Simulation summary

transition-state theory on optB88-vdW//r2SCAN+rVV10 (no better than guessing on published processes) gives the initial uptake of Hf(NO3)4 after the inhibitor aniline (100 Pa; a full layer wherever it stays) on bare W(110) versus amorphous SiO2 with 4.1 OH per nm² (precursor at 10 Pa) (remark: r2SCAN+rVV10 missed its lab check on sticking probabilities; first steps on ideal surfaces, not a film's selectivity; one patch of a glass that a learned potential made; the slab has a lower form; this approach missed its lab check on selectivity; uptake on W(110) is rough) a log10 of the uptake rate on W(110) over that on SiO2 (250 °C) of 2.4 and a log10 of the uptake rate on W(110) over that on SiO2 (350 °C) of 3.0.